{"compound": "a-Ge28Si23Se49 (at.%)", "method": "r2SCAN with HSE06's shift", "remark": "a learned potential made the glass; this method failed a lab check: Tauc gap, between like materials", "calculated Tauc gap [eV]": 1.23}